Simulation summary

- Mn2 P2 Zn1 (#137): r2SCAN meta-GGA mass density 4.39 g/cm³, energy relative to competing phases 16 meV atom⁻¹, atomization energy per atom 3.39 eV per atom
- Cs2AgAuBr6 (Fm-3m): r2SCAN+rVV10 ΔH_f -1.05 eV per atom
- Cr1 Li1 O3 V1 (#12): r2SCAN+U magnetic moment 0.00 μ_B/atom
- BaAl2As2O7 (Cm): r2SCAN meta-GGA mass density 3.50 g/cm³, energy relative to competing phases 56 meV atom⁻¹, atomization energy per atom 5.39 eV per atom
- B1 La3 N4 (#167): r2SCANh ΔH_f -1.53 eV per atom
- Eu1 O3 P1 (#14): r2SCAN meta-GGA mass density 5.07 g/cm³, atomization energy per atom 5.61 eV per atom
- CrRuF6 (R-3): r2SCAN+U mass density 4.65 g/cm³
- Fe2 Ge2 Sr1 (#12): r2SCAN meta-GGA ΔH_f -0.26 eV per atom